| Crystal | Case | Functional | Remark | Result |
|---|---|---|---|---|
| (0001) surface of wurtzite CoO bearing 5.7 bridging OH groups per square nanometre, representing cobalt native oxide | reaction [C5H7O2]* + MoO2Cl2 → Cl* + [C5H7O2]MoO2Cl* at a full inhibitor layer of acetylacetone (enol) (bound by Hacac + OH* → C5H7O2* + H2O; 2.8 per nm²), less one molecule per cell,, 1.40 nm² cell | optB88-vdW//r2SCAN+rVV10 | not checked against measurements; this method nearly closes the oxide's gap | ΔETS (vs. separated reactants) -1.54 eV; reaction energy to the adsorbed products, relative to the separated reactants -2.05 eV |
| amorphous HfO2 with 6.7 OH per nm², carrying the product of Ru(tmm)(CO)3 → Ru(tmm)(CO)2* + CO | reaction Ru(tmm)(CO)2* + H2 → Ru(tmm)(CO)2(H2) (which leaves the surface), 1.19 nm² cell | rev-vdW-DF2//r2SCAN+rVV10 | not checked against measurements; one patch of a glass that a learned potential made; the reference surface relaxed to a lower form | ΔETS (vs. separated reactants) 0.50 eV; reaction energy to the adsorbed products, relative to the separated reactants -0.12 eV; overall reaction energy, separated reactants to separated products 0.43 eV; desorption energy of the gaseous by-product 0.55 eV |
| clean Mo(110) surface | reaction MoF6 → MoF4* + F* + F* at a full inhibitor layer of acetylacetone (enol) (bound by Hacac → C5H7O2* + ½ H2; 3.3 per nm²), 1.54 nm² cell | rev-vdW-DF2//r2SCAN+rVV10 | not checked against measurements; the inhibitors move aside, over an unknown barrier | ΔETS (vs. separated reactants) -0.23 eV; reaction energy to the adsorbed products, relative to the separated reactants -0.65 eV |
| TiN(100) (clean surface) | reaction RuCpEt(CO)2 → Ru(C5H5)Et(CO)* + CO* (RuCpEt(CO)2 = dicarbonyl(cyclopentadienyl)(ethyl)ruthenium) at a full inhibitor layer of butanethiol (bound by BuSH → C4H9S* + ½ H2; 5.6 per nm²), less one molecule per cell,, 1.78 nm² cell | rev-vdW-DF2//r2SCAN+rVV10 | not checked against measurements; a higher saddle may lie on the way; a spectator ligand has slipped on or left its metal; an unconfirmed saddle; the inhibitors move aside, over an unknown barrier; the reference layer relaxed to a lower form | ΔETS (vs. separated reactants) 2.76 eV; transition-state energy difference between the inhibited and uninhibited surfaces (inhibited − uninhibited, each at its best site) 2.95 eV |